Computed values

Crystal & Space group & System & Functional & Remark & Result \\
\hline
Y3HfN4 & Cmmm & - & WC & - & electronic DOS in a window of about ±0.2 eV centered on the Fermi energy 0.140 states/eV per atom \\
Si4GeC3 & P-43m & -1.6% biaxial strain in the (001) plane & PBEsol+D3(BJ)+SOC & - & electronic DOS in a window of about ±0.2 eV centered on the Fermi energy 0.129 states/eV per atom \\
Fe2Ga2S5 & P-3m1 & - & r2SCAN & not the ground state; doubtful: the run may have ended in a false, metastable or unconverged electronic or spin state & electronic DOS in a window of about ±0.2 eV centered on the Fermi energy 0.572 states/eV per atom; spin polarization P close to the Fermi level -100 % \\
Ga₃Rh₂Y & P6/mmm, no. 191 & - & AM05 & - & electronic DOS in a window of about ±0.2 eV centered on the Fermi energy 0.560 states/eV per atom \\